Calculated properties

* TiSiO4 (space group I41/a): r2SCAN+D3(BJ) (remark: without LO-TO splitting) top optical phonon 921 cm-1
* ThMgRb2Se4 (space group P2/m, #10): DFT-PBEsol mean electron mass 0.70 m_e
* Ru4V3Sc (space group P4/mmm, #123): DFT-PBEsol lattice constant a 4.256 Å, lattice constant c 6.049 Å, density 9.123 g/cm³, mean distance to the nearest neighbour 2.598 Å
* Al3PSb2 (space group I-4m2, #119), -4.5% isotropic strain within the (001) plane: PBEsol+D3(BJ) computed band gap 0.50 eV
* Zn2MgBaGe2 (space group C2/m, #12): PET-OMat-S (machine-learned potential) highest zone-centre vibration of the computed cell 222.5 cm⁻¹
* HfPtS3Se (space group Cm): rVV10 (remark: doubtful: it relaxed to a cell whose proportions differ from the given one's by over 8%; without LO-TO splitting) top optical phonon 313 cm-1
* NiAs-type BiRh: PET-OMAD-S (machine-learned potential) (remark: without LO-TO splitting) top optical phonon 206 cm-1
* NbCsRb2O4 (space group I-42m, #121): DFT-HSE06 volume 25.3 Å³/atom
* AlNi2Ti (space group Fm-3m, #225): DFT-r2SCAN density 6.387 g/cm³, mean distance to the nearest neighbour 2.532 Å, lattice constant a 5.847 Å, mean distance from the Ni site to its 8 nearest neighbours 2.532 Å; vs experiment: density 6.38 g/cm³ (DO3), a = 5.865 Å (L2_1)
* Y4In3GaSe2 (space group Pm), +1.6% uniaxial strain along [010]: DFT-PBEsol density of states within about 0.2 eV of the Fermi level 0.236 states/eV per atom, energy relative to the unstrained cell 1.869 meV/atom, uniaxial stress, positive in tension 1.546 GPa
* LaPtSn (space group P-6m2), -3.6% biaxial strain in the (11-20) plane: DFT-r2SCAN lattice constant a 4.618 Å, lattice constant c 3.800 Å, density 10.34 g/cm³, mean distance to the nearest neighbour 2.830 Å, shortest distance from Pt to its first shell of neighbours 2.699 Å, longest distance from Pt to its first shell of neighbours 2.729 Å
* ZrSrP2O8 (space group P-3m1, #164): MS-PBEl volume 14.7 Å³/atom
* Rh2Ir2YCa (space group Imm2, #44): DFT (LDA) density of states within about 0.4 eV of the Fermi level 0.803 states/eV per atom
* Zn3MgLi4As4 (space group P-43m, #215): PBEsol+D3(BJ) hole mass (harmonic mean over directions) 0.146 m_e
* Zn2Cd3SeTe4 (space group I-4m2, #119): r2SCAN+rVV10 energy of formation -0.54 eV/atom
* ordered MgTe0.25Se0.75 (space group Pm-3m, #221), +1% isotropic strain within the (111) plane: PBEsol+D3(BJ)-ATM energy relative to the unstrained cell 1.692 meV/atom, mean in-plane stress, positive in tension 1.272 GPa
* ZnGeP2 (zinc germanium diphosphide) (space group I-42d, #122), lattice parameters set to ZnGeAs2 values: DFT-HSE06 mean distance to the nearest neighbour 2.436 Å, mean distance from the P site to its 4 nearest neighbours 2.456 Å
* SnZnAu2Sr (space group I-4m2, #119): PET-MAD-S 1.6 (machine-learned potential) volume 23.3 Å³/atom
* MoWN (space group Imma, #74): DFT-HSE06 computed band gap 0.00 eV
* Ga6PAs3Sb2 (space group P3m1): HISS computed band gap 0.42 eV
* Sr2Ba2P2O (space group I4/mmm, #139): AM05 mean electron mass 0.21 m_e
* ordered Sn0.6Si0.4 (space group Imm2, #44), +0.5% [010] uniaxial strain: DFT (LDA) density of states within about 0.2 eV of the Fermi level 0.072 states/eV per atom
* InAl3P2Sb2 (space group P3m1): DFT-PBEsol energy of formation -0.20 eV/atom
* IrRuTiMg (space group F-43m, #216), +2% biaxial strain parallel to (111), zero out-of-plane strain: DFT-r2SCAN density of states within about 0.2 eV of the Fermi level 0.669 states/eV per atom, mean Fermi velocity 4.628 10⁵ m/s, energy relative to the unstrained cell 15.54 meV/atom, mean in-plane stress, positive in tension 8.150 GPa